First-principles data

the reaction ZrCl* + H* → Zr* + HCl* on Al-terminated D023-ZrAl3(110); RPBE//rev-vdW-DF2 (remark: a lower minimum lies just before the saddle; no saddle was found on the path; the top lies below the separated reactants or products); energy of the highest point on the proposed path relative to the reactants adsorbed separately 2.51 eV
surface reaction MoNBr2(ads) + H(ads) → MoNBr(ads) + HBr(ads) on Mo/N-terminated β-Mo2N(001); rev-vdW-DF2 (remark: this method missed its lab check; no saddle, and the path may rise further); energy of the highest point on the proposed path relative to the reactants adsorbed separately 2.44 eV
reaction of adsorbed Al(N(CH3)2)3 with adsorbed RuF5 to give adsorbed Al(N(CH3)2)3F and RuF4 on the Al/Ru-terminated (110) surface of RuAl; rev-vdW-DF2 (remark: this method missed its lab check; the barrier may be far too high, as the top wasn't joined to the reactant; no saddle, as the path falls straight to the products; further bonds break past the saddle); energy of the highest point on the proposed path relative to the reactants adsorbed separately 0.36 eV
the reaction H2* + Br* → HBr* + H* on Si-terminated HfSi(210) (axes b < c < a); optB88-vdW//rev-vdW-DF2 (remark: the same calculation in rev-vdW-DF2 missed its lab check; probably too high; no saddle, and the path may rise further); energy of the highest point on the proposed path relative to the reactants adsorbed separately 2.08 eV